- amorphous InGaZnO4, In atom (bonded to 6 O; 3.94 Å from the defect) at an O vacancy holding one H (charge +1; as H on metal; the missing O was bonded to 1 In and 3 Zn; nearest metals Zn at 1.9 Å, Zn at 2.0 Å, In at 2.0 Å, Zn at 2.8 Å and Zn at 3.3 Å): r2SCAN meta-GGA (remark: such values missed their lab check, which had only other elements; a learned potential made the glass; includes a lasting rearrangement of the glass) quadrupole coupling C_Q of ¹¹⁵In -102 MHz, field-gradient asymmetry η 0.86
- amorphous mixed oxide of indium, gallium and zinc in the atomic proportions 2:1:1, In atom (bonded to 5 O; 3.38 Å from the defect) at interstitial H (charge +1; as a hydroxyl; nearest metals In at 2.6 Å, Ga at 2.6 Å, In at 2.6 Å, Ga at 2.6 Å and In at 2.9 Å): r2SCAN meta-GGA (remark: such values missed their lab check, which had only other elements; a learned potential made the glass; includes a lasting rearrangement of the glass) quadrupole coupling C_Q of ¹¹⁵In 201 MHz, field-gradient asymmetry η 0.41
- amorphous mixed oxide of indium, gallium and zinc in the atomic proportions 2:2:1, In atom (neighbours O at 2.10, 2.14, 2.15 and 2.18 Å; H at 1.98 Å; nearest metal Ga at 3.21 Å; 1.98 Å from the defect) at interstitial H (charge -1; as H on metal; nearest metals In at 2.0 Å, Ga at 2.1 Å, In at 2.2 Å, Ga at 2.6 Å and Ga at 3.0 Å): r2SCAN meta-GGA (remark: such values missed their lab check, which had only other elements; a learned potential made the glass; usually not the lowest form at this charge) quadrupole coupling C_Q of ¹¹⁵In 166 MHz, field-gradient asymmetry η 0.79
- amorphous indium gallium oxide with an atomic In:Ga ratio of 1:1, In atom (bonded to 6 O; 3.51 Å from the defect) at interstitial H (charge -1; as a hydroxyl; nearest metals Ga at 2.5 Å, In at 2.6 Å, In at 2.8 Å, In at 2.9 Å and In at 3.0 Å): HSE06 on r²SCAN geometries (remark: such values missed their lab check, which had only other elements; a learned potential made the glass; metals trap two of the electrons, and in HSE06 such forms are almost never as stable as charge +1; includes a lasting rearrangement of the glass) quadrupole coupling C_Q of ¹¹⁵In 169 MHz
- amorphous mixed oxide of indium, gallium and zinc in the atomic proportions 3:1:1, In atom (bonded to 5 O; to 6 O without the defect; 3.09 Å from the defect) at interstitial H (charge +1; as a hydroxyl; nearest metals In at 2.5 Å, In at 2.8 Å, In at 2.9 Å, In at 3.1 Å and In at 3.1 Å): LAK on r²SCAN geometries (remark: such values missed their lab check, which had only other elements; a learned potential made the glass) quadrupole coupling C_Q of ¹¹⁵In 121 MHz
- amorphous In-Ga-Zn oxide (In:Ga:Zn = 5:1:6), In atom (bonded to 6 O at 2.13 to 2.23 Å), defect-free, quenched sample 2: r2SCAN meta-GGA (remark: such values missed their lab check, which had only other elements; a learned potential made the glass) quadrupole coupling C_Q of ¹¹⁵In -101 MHz, field-gradient asymmetry η 0.42
- amorphous mixed oxide of indium, gallium and zinc in the atomic proportions 4:1:1, In atom (bonded to 5 O; 3.55 Å from the defect) at an O vacancy holding two H (charge +2; as one H on metal and a hydroxyl; the missing O was bonded to 2 In, 1 Ga and 1 Zn; nearest metals In at 1.6 Å, Ga at 2.4 Å, In at 2.5 Å, Zn at 2.8 Å and In at 3.7 Å): r2SCAN meta-GGA (remark: such values missed their lab check, which had only other elements; a learned potential made the glass) quadrupole coupling C_Q of ¹¹⁵In 146 MHz, field-gradient asymmetry η 0.06
- amorphous indium zinc oxide with an atomic In:Zn ratio of 1:1, In atom (bonded to 4 O at 2.02 to 2.16 Å), non-defective cell, melt-quench realization 2: r2SCAN meta-GGA (remark: such values missed their lab check, which had only other elements; a learned potential made the glass) quadrupole coupling C_Q of ¹¹⁵In 283 MHz, field-gradient asymmetry η 0.46